Simulation summary

GGA-PBE gives PtAg2Au2 [P2/m] (1 + 1 superlattice) a calculated band gap of 0.0 eV.